Calculated properties

wurtzite AlN in P63mc, Y on Al's site next to a vacancy of Al, charge 0, spin 3/2, about Cs symmetry, nucleus: Al with 4 N at 1.87 to 1.89 Å, 1.89 Å from the atom with the most spin, mean of 2 alike / PBEsol on HSE06 geometries (remark: the isotropic part lacks core polarization) / isotropic hyperfine parameter a for ²⁷Al: -6.92 MHz / ²⁷Al dipolar hyperfine coupling b (A∥ = a_iso + 2b): 0.39 MHz
α-Al2O3 in R-3c, interstitial Mo, charge +1, spin 1/2, about Ci symmetry, nucleus: Al with 6 O at 1.80 to 2.17 Å and 1 Mo at 2.26 Å, 2.26 Å from the atom with the most spin, mean of 2 alike / hybrid DFT (HSE06) (remark: the isotropic part lacks core polarization) / isotropic hyperfine parameter a for ²⁷Al: -24.5 MHz / ²⁷Al dipolar hyperfine coupling b (A∥ = a_iso + 2b): 0.70 MHz